Calculated properties

Task: estimate the RPBE+D3 result for a free-standing 2D crystal of S<sub>3</sub>Se<sub>5</sub>Sn<sub>4</sub> (remark: doubtful: it includes the strain energy of another functional's geometry).
Answer: enthalpy of mixing from the two-dimensional end members SnSe<sub>2</sub> and SnS<sub>2</sub> of the same structure type 6.163 meV atom⁻¹